Computed values

1. Ni3GaTe2 (space group R3m): r2SCAN+rVV10 volume 18.4 Å³ per atom